Q: What does PET-MAD-S 1.6 (machine-learned potential) give for a neutral Ga vacancy defect (v$_{\mathrm{Ga}}$) (next to 7 Rh and 1 Ru) in RuRh$_2$Ga$_3$ in #164 (36-atom cell, chemical potentials of the pure elements)?
A: The ΔE$_f$ is 2.10 eV.

Q: What does r2SCAN meta-GGA give for neutral interstitial O (O$_{\mathrm{i}}$) in Zr$_4$AlN$_2$ in #63 (28-atom cell, chemical potentials of the pure elements)?
A: The ΔE$_f$ is -3.93 eV.

Q: What does r2SCAN meta-GGA give for a neutral Li-on-Al antisite in LiZn2AlO4 in I-42m (40-atom cell, from the pure elements)?
A: The ΔE$_f$ is 7.85 eV.

Q: What does AM05 give for a neutral P vacancy defect (v$_{\mathrm{P}}$) in AgHgPS$_4$ in #7 (28-atom cell, chemical potentials of the pure elements) (remark: doubtful: it includes the strain energy of another functional's geometry)?
A: The ΔE$_f$ is 3.15 eV.

Q: What does AM05 give for a neutral Sn-on-S antisite (Sn$_{\mathrm{S}}$) (site 3 of 7) in Pb$_4$Sn$_3$S$_7$ in #44 (28-atom cell, chemical potentials of the pure elements) (remark: doubtful: it includes the strain energy of another functional's geometry)?
A: The ΔE$_f$ is 2.31 eV.

Q: What does DFT (PBEsol) give for a neutral Cl-on-Pd antisite (Cl$_{\mathrm{Pd}}$) in PdSe$_6$Cl$_2$ in #14 (36-atom cell, chemical potentials of the pure elements) (remark: doubtful: it includes the strain energy of another functional's geometry)?
A: The ΔE$_f$ is 1.53 eV.

Task: estimate the MS1 result for a neutral O vacancy defect (v$_{\mathrm{O}}$) (next to 2 Ge and 1 Sn) in HfSnGe$_2$O$_8$ in #12 (36-atom cell, chemical potentials of the pure elements) (remark: doubtful: it includes the strain energy of another functional's geometry).
Answer: ΔE$_f$ 3.92 eV

Q: What does r2SCAN meta-GGA give for a neutral Fr self-interstitial (Fr$_{\mathrm{i}}$) in FrHO in #36 (36-atom cell, chemical potentials of the pure elements) (remark: doubtful: it includes the strain energy of another functional's geometry)?
A: The ΔE$_f$ is 5.97 eV.

Q: What does PET-OMAD-S (machine-learned potential) give for a neutral In-on-As antisite (In$_{\mathrm{As}}$) (site 1 of 2) in In$_4$NAs$_3$ in #38 (32-atom cell, chemical potentials of the pure elements)?
A: The ΔE$_f$ is 1.51 eV.

Task: estimate the HSE06 hybrid DFT result for a neutral C vacancy (next to 5 Hf and 1 Zr) in HfZrCN in P4mm (48-atom cell, from the pure elements) (remark: doubtful: it includes the strain energy of another functional's geometry).
Answer: ΔE$_f$ 1.92 eV

Task: estimate the r2SCAN meta-GGA result for neutral interstitial H (H$_{\mathrm{i}}$) in Hf$_6$FeNi in #12 (32-atom cell, chemical potentials of the pure elements).
Answer: ΔE$_f$ -0.67 eV

Q: What does r2SCAN meta-GGA give for a neutral Al vacancy (site 2 of 3) in W2MoAl3N6 in P3m1 (48-atom cell, from the pure elements)?
A: The ΔE$_f$ is 6.78 eV.

Q: What does OFR2 give for a neutral Au vacancy (site 2 of 3) in Sr2Au4AgSn3 in P-4m2 (30-atom cell, from the pure elements) (remark: doubtful: it includes the strain energy of another functional's geometry)?
A: The ΔE$_f$ is 0.83 eV.

Q: What does DFT (PBEsol) give for a neutral In vacancy defect (v$_{\mathrm{In}}$) (site 2 of 2) in In$_2$BiSbTe$_4$ in #10 (32-atom cell, chemical potentials of the pure elements) (remark: doubtful)?
A: The ΔE$_f$ is 0.26 eV.

Q: What does DFT (PBEsol) give for a neutral Bi-on-Fe antisite (Bi$_{\mathrm{Fe}}$) in FeBiO$_4$ in #109 (36-atom cell, chemical potentials of the pure elements)?
A: The ΔE$_f$ is 1.18 eV.

Q: What does DFT (PBEsol) give for a neutral Sr vacancy defect (v$_{\mathrm{Sr}}$) (4-fold site) in Sr$_5$Cu$_3$ in #69 (32-atom simulation cell, Cu-rich chemical potentials) (remark: doubtful: it relaxed to a cell whose proportions differ from the given one's by over 8%)?
A: The ΔE$_f$ is 0.60 eV.

Q: What does DFT (PBEsol) give for a neutral Co-on-Ru antisite (Co$_{\mathrm{Ru}}$) in MnRuCoSi in #216 (32-atom cell, chemical potentials of the pure elements)?
A: The ΔE$_f$ is -0.18 eV.

Task: estimate the PET-MAD-S 1.6 (machine-learned potential) result for a neutral Sr vacancy defect (v$_{\mathrm{Sr}}$) (8-fold site) in Sr$_4$Mg$_3$Al in #123 (32-atom cell, chemical potentials of the pure elements).
Answer: ΔE$_f$ 1.26 eV

Task: estimate the DFT-LDA result for a neutral Mo vacancy defect (v$_{\mathrm{Mo}}$) (site 2 of 2) in ordered TaMoS$_{3.5}$Te$_{0.5}$ in #156 (36-atom cell, chemical potentials of the pure elements) (remark: doubtful: it includes the strain energy of another functional's geometry).
Answer: ΔE$_f$ 6.28 eV

Task: estimate the r2SCAN+rVV10 result for a neutral Sc-on-Ti antisite (Sc$_{\mathrm{Ti}}$) in ScTiN in #62 (24-atom cell, chemical potentials of the pure elements).
Answer: ΔE$_f$ 0.08 eV

Task: estimate the DFT (PBEsol) result for a neutral Au self-interstitial (Au$_{\mathrm{i}}$) in ordered SrAu$_2$In$_{0.5}$Ga$_{1.5}$ in #115 (30-atom cell, chemical potentials of the pure elements).
Answer: ΔE$_f$ 0.83 eV

Task: estimate the PET-MAD-S 1.6 (machine-learned potential) result for a neutral Sr vacancy defect (v$_{\mathrm{Sr}}$) in Sr$_2$Au in #58 (24-atom simulation cell, Au-rich chemical potentials).
Answer: ΔE$_f$ 1.11 eV

Task: estimate the MACE-MPA-0+D3(BJ) (machine-learned potential) result for a neutral Se self-interstitial (Se$_{\mathrm{i}}$) in ordered CdSe$_{0.625}$Te$_{0.375}$ in #156 (48-atom cell, chemical potentials of the pure elements).
Answer: ΔE$_f$ 1.12 eV

Q: What does DFT (PBEsol) give for a neutral Ta-on-W antisite (Ta$_{\mathrm{W}}$) (site 3 of 3) in TaW$_3$Mo$_2$N$_6$ in #8 (36-atom cell, chemical potentials of the pure elements)?
A: The ΔE$_f$ is -2.15 eV.

Task: estimate the DFT-LDA result for a neutral In vacancy defect (v$_{\mathrm{In}}$) (site 5 of 7) in In$_7$P$_3$As$_3$Sb in #44 (28-atom cell, chemical potentials of the pure elements) (remark: doubtful: it includes the strain energy of another functional's geometry).
Answer: ΔE$_f$ 4.07 eV

Q: What does PET-OMat-S (machine-learned potential) give for a neutral Ga vacancy defect (v$_{\mathrm{Ga}}$) (site 1 of 4) in ordered In$_{0.5}$Ga$_{0.5}$As$_{0.875}$Sb$_{0.125}$ in #6 (32-atom cell, chemical potentials of the pure elements)?
A: The ΔE$_f$ is 2.31 eV.

Q: What does rMS-RPBEl give for neutral interstitial O (O$_{\mathrm{i}}$) in NbWCN in #8 (24-atom cell, chemical potentials of the pure elements) (remark: doubtful: it includes the strain energy of another functional's geometry)?
A: The ΔE$_f$ is 3.91 eV.

Task: estimate the MACE-MPA-0+D3(BJ) (machine-learned potential) result for a neutral Mo vacancy defect (v$_{\mathrm{Mo}}$) in W$_2$MoS$_5$Te in #156 (36-atom cell, chemical potentials of the pure elements).
Answer: ΔE$_f$ 5.56 eV

Q: What does PET-OMat-S (machine-learned potential) give for a neutral C vacancy defect (v$_{\mathrm{C}}$) in Zr$_3$NbC$_2$N$_2$ in #187 (32-atom cell, chemical potentials of the pure elements)?
A: The ΔE$_f$ is 0.80 eV.

Q: What does PET-OMat-S (machine-learned potential) give for a neutral Pd-on-In antisite (Pd$_{\mathrm{In}}$) in RhPdIn$_2$ in #123 (32-atom cell, chemical potentials of the pure elements)?
A: The ΔE$_f$ is 0.11 eV.

Q: What does DFT (PBEsol) give for a neutral Si-on-Zn antisite (Si$_{\mathrm{Zn}}$) (site 2 of 3) in La$_2$Zn$_4$Al$_3$Si in #115 (40-atom cell, chemical potentials of the pure elements)?
A: The ΔE$_f$ is -0.02 eV.

Q: What does r2SCAN meta-GGA give for a neutral Ge vacancy defect (v$_{\mathrm{Ge}}$) (next to 1 Ge and 3 Sn) in ordered Sn$_{0.5}$Ge$_{0.5}$ in #8 (36-atom simulation cell, Sn-rich chemical potentials)?
A: The ΔE$_f$ is 2.00 eV.